Calculated properties

* the gas-phase dissociative ionization e⁻ + HfCl4(thf) → HfCl3(thf)⁺ + Cl + 2 e⁻, thf: tetrahydrofuran: r2SCAN-D4//ωB97X-D3(BJ) (remark: not checked against measurements) thermochemical threshold energy at 0 K 10.48 eV
* clean Si(001)-2×1, band of the Si-P stretch of PH2 bonded to Si (mixed with the motion of the slab's own bonds; one mode per cell) at the reacting site after the step PH3(g) → PH2* + H* (at the two atoms of one dimer (bare Si and bare Ge)), 2.4 nm² cell: GGA-PBEsol (remark: not checked against measurements; the product may have lower forms) infrared intensity (per cell, field normal to the surface) 2.4 km/mol
* Ru(10-15) slab with a CH₂CHCHCH₂ adsorbate layer, slab cell with a surface area of 1.35 nm²: rev-vdW-DF2 mean adsorption energy per adsorbate (negative if bound) (0.7 per nm²) -3.16 eV, mean adsorption energy per adsorbate (negative if bound) (1.5 per nm²) -2.99 eV, mean adsorption energy per adsorbate (negative if bound) (2.2 per nm²) -2.68 eV, mean adsorption energy per adsorbate (negative if bound) (3.0 per nm²) -2.44 eV, mean adsorption energy per adsorbate (negative if bound) (3.7 per nm²) -2.16 eV, mean adsorption energy per adsorbate (negative if bound) (4.4 per nm²) -1.75 eV
* gaseous AsBr, name: arsenic monobromide: ωB97X-D3(BJ) As-Br distance 2.284 Å
* non-crystalline Si₃N₄ with 4.3 surface NH₂ and 4.3 surface NH per square nanometer, reaction N-H* + Ru(tmm)(CO)3 → N-Ru(CO)3(tmm·H)* (Ru(tmm)(CO)3 = tricarbonyl(trimethylenemethane)ruthenium) at a full inhibitor layer of butylamine (bound by BuNH2 → C4H11N*; 1.7 per nm²), less one molecule per cell,, 1.16 nm² periodic slab, gas held at 10 Pa: transition-state theory on rev-vdW-DF2//r2SCAN+rVV10 (remark: not checked against measurements; a lower path may exist; from a constrained structure, not a true saddle; its edge-sharing tetrahedra may be unusually reactive; one patch of a glass that a learned potential made; the slab has a lower form; the true top may be higher; with estimated vibrations) log10 of the rate constant of the reaction from the adsorbed state in s⁻¹ (250 °C) 4.5
* freestanding ZrO₂ membrane with (011) faces and 8 cation layers, derived from the polar oIII polymorph (Pca2_1), polar axis: c, substitution: O → 2 F, substitutions per face per cell: 1, cell area: 38 Å², face labels: by as-cut polarization: PBEsol on r2SCAN+rVV10 geometries (remark: not checked against measurements; the film left that phase as it relaxed, and what it became depends on the search) excess energy per surface area (mean of both faces, relative to the crystal and free HF and H2O at 0 K) 0.371 J/m², energy relative to the bulk monoclinic (P21/c) phase and free HF and H2O at 0 K 161.9 meV per cation, vacuum level at the polarization's positive face minus that at its negative face -0.09 eV
* low-density non-crystalline InGaZnO₄ (mass density 4.75 g/cm³), Zn atom (bonded to 4 O at 1.91 to 2.02 Å), quenched structure 2, no defects: r²SCAN (remark: such values missed their lab check; a learned potential made the glass) quadrupole coupling C_Q of ⁶⁷Zn -21.0 MHz, field-gradient asymmetry η 0.70
* low-k organosilicate glass (SiCOH) with a 2:3 CH3:Si ratio (Si₂₇C₁₈O₄₅H₅₄ supercell), reaction Si-CH3 + H2O → Si-OH + CH4 of one molecule with one Si-CH3 bond, attack on Si bonded to 3 O and 1 C, cleaving one typical 1.83 Å bond to C that carries 3 H and 1 Si, at 108°, 111° and 113° to that bond: rev-vdW-DF2 on r2SCAN+rVV10 geometries (remark: not checked against measurements; the glass is a bond-switching model) energy of the molecule beside the bond before it reacts (relative to the free gas and the empty glass) -0.39 eV
* adsorbate-free Co (0001) facet, surface Co atom (bonded to 9 Co, and to 2 C of the adsorbate; 0.1 Å above the adsorbate-free surface's top heavy atom; one of 2 alike) beside reacted MgCp2 (split into C5H5Mg (on Co) and C5H5 (on Co)), adsorbate coverage of 1.19 per nm²: r2SCAN ΔSCF on r2SCAN+rVV10 geometries (remark: its lab check passed, but had no case like this; its calibration, in a metal, may not carry over; other products may be lower; about the mean of a spin-split line) core-level Co 2p3/2 binding energy (from the Fermi level, calibrated to one measured line) 778.28 eV
* interstitial molecular O₂ in amorphous indium zinc oxide (In:Zn = 1:2): HISS (remark: a learned potential made the glass; not checked against measurements, and a related check on crystals missed) standard deviation over sites beside voids of the effective correlation energy U 0.50 eV
* SiMe3(NMe2) adsorbed on bare RuO2(110), not dissociated, surface concentration 0.85E14 cm-2: r2SCAN+rVV10 (remark: the slab's magnetism is unchecked; the slab's magnetism is probably much exaggerated; at best metastable, as a reacted form is lower in r2SCAN+rVV10) shortest bond from adsorbate C to surface Ru 2.60 Å, shortest bond from adsorbate N to surface Ru 2.43 Å, largest change in Si-N bond length on adsorption 0.106 Å, largest change in C-N bond length on adsorption 0.040 Å, largest change in Si-C bond length on adsorption -0.014 Å
* alpha-quartz silicon(IV) oxide, Si-site Ag, charge 0, spin 1/2, about C2 symmetry, nucleus: Si with 4 O at 1.61 to 1.65 Å, 1.65 Å from the atom with the most spin, mean of 2 alike: HSE (remark: HSE06, which gave the structure, may spread the hole too far; the isotropic part lacks core polarization) isotropic ²⁹Si hyperfine coupling a 19.8 MHz, axial ²⁹Si hyperfine coupling b (A∥ = a + 2b) -1.62 MHz
* tetragonal PbTiO₃(001) film (space group P4mm) between two short-circuited SrO-terminated SrVO₃(001) electrodes, 17 cation-containing layers, TiO₂ facing the electrodes, cubic SrVO₃ perovskite strained into registry with the film, atomically abrupt, monodomain: PBEsol with a finer k-mesh on r2SCAN+rVV10 geometries (remark: the same calculation in HSE06 missed its lab check; sensitive to spin; carriers spilled into the film in r2SCAN+rVV10, so barriers and fields reflect a pinned band edge, not the interface) electron barrier (interface that the polarization points away from) 0.72 eV, electron barrier (interface that the polarization points toward) -0.43 eV, hole barrier (interface that the polarization points away from) 0.90 eV, hole barrier (interface that the polarization points toward) 2.05 eV
* CH₂F₂ on the bare p(2×2)-reconstructed Ge(100) surface with buckled dimers, not dissociated, surface concentration 0.78E14 cm-2: rev-vdW-DF2//r2SCAN+rVV10 (remark: the same calculation in r2SCAN+rVV10 missed its lab check) adsorption energy (negative if bound) -0.23 eV
* O vacancy in the vicinity of the a-InGaZnO₄/a-HfO₂ interface, layer: amorphous InGaZnO₄, distance from interface 2: 6.5 Å, bonded atoms: 1 Ga + 1 In + 1 Zn: HISS (remark: one site in one model; a metastable level in HSE06; the glass itself may hold the carrier; a nearby site is lower; a lower state of another sort isn't counted; a lower structure may be missing; the same calculation in HSE06 missed its lab check) transition level above valence band of amorphous InGaZnO4 (+2/+1) 3.40 eV
* w-Al₀.₆₇Sc₀.₃₃N(0001) capacitor with RuO₂-terminated SrRuO₃(001) electrodes under short-circuit boundary conditions, 8 cation planes thick, ordered alloy with zigzag chains of the rarer cation, cubic perovskite SrRuO3 strained to fit the film, single domain, at the interface that the polarization points away from: r2SCAN+rVV10 (remark: not checked against measurements; the electrode is strained by up to 6.2%; an electrode reconstructed; an interface reacted) areal density of contacts from the film's Al to the electrode's Ru 4.8 per nm², shortest length of contacts from the film's Al to the electrode's Ru 2.88 Å, mean length of contacts from the film's Al to the electrode's Ru 3.03 Å, areal density of contacts from the film's N to the electrode's Sr 3.6 per nm², shortest length of contacts from the film's N to the electrode's Sr 2.88 Å, mean length of contacts from the film's N to the electrode's Sr 2.97 Å
* organosilicate glass (SiCOH) with one methyl group to each Si (modelled as Si22C22O33H66), reaction Si-O + H2O → Si-OH + H-O of one molecule with one Si-O bond, at one 1.62 Å bond picked for a low transition state, with the attacked Si bonded to 3 O and 1 C, and the leaving O to 2 Si at an angle of 152° to the bond: r2SCAN+rVV10 (remark: not checked against measurements; the glass is a bond-switching model) energy of the molecule beside the bond before it reacts (relative to the free gas and the empty glass) -0.30 eV
* bare Ti(0001), etch step CH3F(g) → CH3 (on 3 Ti) + F (on 3 Ti) (CH3F breaking its C-F bond), 1.19 nm² cell: rev-vdW-DF2//r2SCAN+rVV10 (remark: not checked against measurements; its electronic state is in doubt; r2SCAN+rVV10's magnetism here may be an artefact) activation barrier (from the adsorbed state) 0.25 eV, transition-state energy (relative to the separated reactants) -0.21 eV, reverse barrier 4.02 eV
* the asymmetric 45.0° tilt grain boundary about [110], (-2 2 7)/(-5 5 3) in CsCl-type RuAl: GGA-PBEsol (remark: not checked against measurements; a lower structure may exist) grain boundary energy 1.81 J/m²
* CH₃CCHCCH adsorbate on a Sc/Si-terminated ScSi(010) slab (bulk axes c < a < b): r2SCAN+rVV10//rev-vdW-DF2 (remark: the same calculation in rev-vdW-DF2 missed its lab check) formation energy (against CH4(g) and H2(g)) 5.96 eV
* gas-phase dissociative electron attachment e⁻ + MoCl(OEt) → Mo(OEt) + Cl⁻: ωB97M-V//ωB97X-D3(BJ) (remark: not checked against measurements) thermochemical threshold energy at 0 K 0.78 eV
* rutile TiO2 with 2 Ga for Ti and 1 O vacancy in 8 formula units, lowest arrangement found, stress-free, space group P1: r2SCAN+rVV10 (remark: not checked against measurements) effective coordination number of Ti 5.6, largest displacement of Ti from its ideal site 0.30 Å, largest displacement of O from its ideal site 0.24 Å
* gaseous Sc(OH), name: hydroxoscandium: r2SCAN-D4//ωB97X-D3(BJ) (remark: not checked against measurements) adiabatic ionization energy 6.13 eV, vertical electron affinity 0.43 eV, adiabatic electron affinity 0.53 eV, anion vertical detachment energy 0.63 eV
* P21/c Hf₀.₅Zr₀.₅O₂ with 6.25% of the cations replaced by Al, charge-balanced by O vacancies at 1.56% site concentration, epitaxially strained to the (111) plane of the polar phase at -2% biaxial strain, in its own lowest-energy orientation, single Hf₁₅Zr₁₅Al₂O₆₃ SQS: r2SCAN+rVV10 (remark: the monoclinic phase is strongly distorted) effective coordination number of Al 4.9, mean bond length of Al 1.891 Å, effective coordination number of Hf 6.3, mean bond length of Hf 2.108 Å, effective coordination number of Zr 6.2, mean bond length of Zr 2.115 Å